Simulation summary

| formula | space group | case | method | calculated smallest direct gap [eV] | observed |
|---|---|---|---|---|---|
| BaVPO6 | P312 | on the lattice of BaVAsO6 | evGW0@PBEsol | 3.623 | - |
| LaNaSSe₂Sr | Cmcm, No. 63 | - | DFT (PBEsol) | 2.035 | - |
| Na4BeAs2 | R-3m | - | GAM | 0.835 | - |
| Br₆Cs₂HgSn | R-3, No. 148 | - | HISS | 2.038 | - |
| CaV2O6 | C2/m | -0.5% uniaxial strain along [001] | HSE06 hybrid DFT | 4.524 | - |
| wurtzite AsB | P6₃mc, No. 186 | at 12 GPa | DD-RSH-CAM | 3.390 | AsB (F-43m) at ambient pressure: smallest direct gap = 4.12 eV (298 K, ellipsometry) |
| C₂SiTi | P-4m2, No. 115 | -0.5% uniaxial strain along [110] | HSE06 hybrid DFT | 1.630 | - |
| Al₃AsPSb | P3m1, No. 156 | - | r2SCAN meta-GGA | 1.142 | - |
| Ag₃C₆LiNa₂ | R32, No. 155 | +1.5% uniaxial strain along [11-20] | HSE06 hybrid DFT | 3.487 | - |
| InGa3P3As | R3m | - | HSE12s | 1.173 | - |
| Mg₂NbO₆Y | R3, No. 146 | - | HSE06 hybrid DFT | 5.443 | - |
| GaAl4N5 | Immm | at 9 GPa | GW (G₀W₀@r2SCAN) | 5.534 | - |
| InO₄V-III | - | +0.8% uniaxial strain along [100] | DD-r2SCANH | 5.855 | - |
| BaSnTeO6 | P-6c2 | - | DD-r2SCANH | 6.381 | - |
| InNbO₄ | Cmmm, No. 65 | - | DFT (PBEsol) | 2.051 | - |
| BLiO₄Ti | I-4, No. 82 | - | TASK | 4.978 | - |